DFT results

[PBEsol] ScZr2Zn3 (P4/mmm), neutral Zr vacancy, 24-atom cell (remark: doubtful: this method may have relaxed the cell to another structure than the given one): N(E) within ~0.4 eV of EF = 0.886 states/eV per atom
[WC] cubic Ru6Nb2B (Fm-3m): N(E) within ~0.2 eV of EF = 0.722 states/eV per atom
[HSE06] tetragonal Ga4Co5Mn (P4/mmm), (110) surface, 4.0 Å slab: calculated energy gap = 0.00 eV
[PBEsol] orthorhombic Sn3Pd2Ni6Sb (Pmm2): N(E) within ~0.4 eV of EF = 0.650 states/eV per atom, Voigt–Reuss–Hill shear modulus = 46.20 GPa, isotropic Young's modulus in the Voigt–Reuss–Hill (VRH) scheme = 125.3 GPa, highest Γ-point phonon frequency of the simulation cell = 286.8 cm^-1, Poisson's ratio (Voigt–Reuss–Hill average) = 0.356, aggregate compressional wave velocity VP = 4.763 km s⁻¹